the reaction Mo((CH3)3CN)2(N(CH3)2)2* + O* → Mo((CH3)3CN)2(CH3NCH2)(N(CH3)2)* + OH* on Mo(111) was studied in harmonic transition-state theory on r2SCAN+rVV10//rev-vdW-DF2 (remark: the same calculation in rev-vdW-DF2 missed its lab check on barriers), where its log₁₀(k1/s⁻¹), forward step, per site with θ = 1 for each adsorbed reactant, T = 200 °C equals 6.9, its log₁₀(k1/s⁻¹), forward step, per site with θ = 1 for each adsorbed reactant, T = 300 °C equals 7.9, its log₁₀(k1/s⁻¹), forward step, per site with θ = 1 for each adsorbed reactant, T = 400 °C equals 8.6 and its log10 of the site-normalized backward rate constant in s⁻¹ at unit coverages, 300 °C equals 4.9.
the surface reaction Ru(C2H5)Cl(CO)3_ads → Ru(C2H4)Cl(CO)3_ads + H_ads on single-crystal Ru(0001) was studied in harmonic transition-state theory on RPBE//rev-vdW-DF2 (remark: a ligand is bound by another atom than usual; further bonds break past the saddle), where its 200 °C forward rate constant, log10(k/s⁻¹) equals -0.2, its 300 °C forward rate constant, log10(k/s⁻¹) equals 2.1, its 400 °C forward rate constant, log10(k/s⁻¹) equals 3.7 and its log10 of the site-normalized backward rate constant in s⁻¹ at unit coverages, 300 °C equals -0.7.